First-principles data

We ran r2SCAN on HSE06 geometries on a defect pair of P replacing N and a vacancy on the N sublattice in GaN (0 charge state, S = 1/2, symmetry close to Cs) and found that its net spin on all the Ga atoms is 0.62 electrons, its net spin on all the N atoms is 0.38 electrons and its net spin on all the P atoms is -0.01 electrons.
When N replacing O in beta-Ga2O3 (q = 0, S = 1/2, 3-fold coordinated O site with a mean Ga–O distance of 1.87 Å, approximate Cs symmetry) is calculated with hybrid DFT (HSE06), the net spin on all the Ga atoms is -0.01 electrons, the net spin on all the N atoms is 0.89 electrons and the net spin on all the O atoms is 0.12 electrons.
We ran DD-PBE0 on HSE06 geometries on an oxygen–zinc divacancy in InGaZnO4 [P2/m] (Ga/Zn row ordering, +1 charge state, spin-1/2, at the oxygen site with 2 Ga and 2 Zn neighbors at 1.99 Å on average, near-C1 symmetry) and found that its net spin on all the Ga atoms is 0.00 electrons, its net spin on all the In atoms is -0.02 electrons, its net spin on all the O atoms is 1.02 electrons and its net spin on all the Zn atoms is 0.00 electrons.
We ran DD-PBE0 on HSE06 geometries on the P self-interstitial in GaP (0 charge state, S = 1/2, symmetry close to Cs) and found that its net spin on all the Ga atoms is 0.14 electrons and its net spin on all the P atoms is 0.86 electrons.
We ran r2SCAN on HSE06 geometries on a defect pair of Ga replacing Si and interstitial H in α-quartz SiO2 (+1 charge state, S = 1/2, symmetry close to C1) (remark: HSE06, which gave the structure, may spread the hole too far) and found that its net spin on all the Ga atoms is -0.01 electrons, its net spin on all the H atoms is 0.00 electrons, its net spin on all the O atoms is 1.03 electrons and its net spin on all the Si atoms is -0.03 electrons.
When a Ga-vacancy complex in Si (0 charge state, S = 1/2, symmetry close to Cs) is calculated with r2SCAN on HSE06 geometries, the net spin on all the Ga atoms is 0.00 electrons and the net spin on all the Si atoms is 1.00 electrons.
We ran PBEsol on HSE06 geometries on Ga on In's site next to a vacancy of In in bixbyite In2O3 [Ia-3] (charge 0, spin 1/2, on the In site with 6 O at a mean 2.19 Å and the In site with 6 O at a mean 2.19 Å, about C1 symmetry) and found that its net spin on all the Ga atoms is 0.00 electrons, its net spin on all the In atoms is 0.00 electrons and its net spin on all the O atoms is 1.00 electrons.
We ran DD-PBE0 on HSE06 geometries on Ga replacing Hf in HfZrO4 [Pc] (polar orthorhombic phase, Hf and Zr in alternate (001) planes, charge +1, spin 1, about C1 symmetry) (remark: a lower, rearranged state exists) and found that its net spin on all the Ga atoms is -0.01 electrons, its net spin on all the Hf atoms is -0.03 electrons, its net spin on all the O atoms is 2.06 electrons and its net spin on all the Zr atoms is -0.03 electrons.